compound  space group  system  functional  remark  formation energy [eV]
LaNiRhSn₂  P4/nmm  neutral V_Rh, 30-atom cell, chemical potentials of the pure elements  DFT-PBEsol  -  1.3
Au₁₃Ag₃  Amm2  neutral V_Au (site 1 of 7), in the gold-rich limit, using a cell of 32 atoms  hybrid DFT (HSE06)  doubtful: it includes the strain energy of another functional's geometry  0.7
Nb4WMo5  P4/mmm  neutral Nb-on-W antisite, 40-atom cell, from the pure elements  PET-OMat-S (machine-learned potential)  -  -0.1
Mn2Fe4PdNi5  P2/m  neutral Ni vacancy (next to 6 Fe, 2 Mn, 3 Ni and 1 Pd), 24-atom cell, from the pure elements  hybrid DFT (HSE06)  doubtful: it includes the strain energy of another functional's geometry  1.5
CuBiSeTe  -  neutral Se_Cu in a sheet, 32-atom cell, chemical potentials of the pure elements  DFT-PBEsol  -  1.3
SrCaTi₂O₆  I4̄2m  neutral V_Ti, 40-atom cell, chemical potentials of the pure elements  DFT (r2SCAN)  -  16.5
orthorhombic calcium fluoride  -  neutral Hᵢ, in the calcium-rich limit, using a cell of 24 atoms  PET-OMat-S (machine-learned potential)  -  3.2
Y₈SnSb₃Te₄  R3̄m  neutral V_Y (next to 3 Sb and 3 Te), 32-atom cell, chemical potentials of the pure elements  PET-OMAD-S (machine-learned potential)  -  2.3
PtSSe  P3m1  neutral Se_Pt (next to 6 S), 36-atom cell, chemical potentials of the pure elements  r2SCAN+rVV10  -  2.4
Fe₇Pt  Im3̄m  neutral V_Fe (next to 8 Fe), in the platinum-rich limit, using a cell of 32 atoms  r2SCAN+rVV10  doubtful: it includes the strain energy of another functional's geometry  1.9
Ba3ZrRu2O9  P63/mmc  neutral Ba vacancy (site 1 of 2), 30-atom cell, from the pure elements  DFT-PBEsol  -  6.0
Cs₂NaVO₄  P2₁/m  neutral Cuᵢ, 32-atom cell, chemical potentials of the pure elements  DFT-PBEsol  -  3.3
La₆Ge₂Te₃S  P1̄  neutral V_La (next to 3 Ge and 3 Te), 36-atom cell, chemical potentials of the pure elements  hybrid DFT (HSE06)  doubtful: it includes the strain energy of another functional's geometry  4.3
AuCuInSn3  P3m1  neutral Au vacancy (next to 1 Au, 1 Cu and 6 Sn), 36-atom cell, from the pure elements  PET-OMAD-S (machine-learned potential)  -  0.7
Ti₈Al₄C₃N  P2/m  neutral Nᵢ, 32-atom cell, chemical potentials of the pure elements  SCAN+rVV10  doubtful: it includes the strain energy of another functional's geometry  -1.6
ordered Sn₀.₄₃₇₅Si₀.₀₆₂₅Ge₀.₅  P1  neutral V_Ge (site 2 of 8), 32-atom cell, chemical potentials of the pure elements  SevenNet-l3i5 (machine-learned potential)  -  0.6